According to r²SCAN with the gap of HSE06, with independent particles, Tl<sub>2</sub>Ta<sub>3</sub>NbO<sub>11</sub> (thallium tantalum niobium oxide) (C2/c) has an index of refraction of the film at 532 nm of 2.56.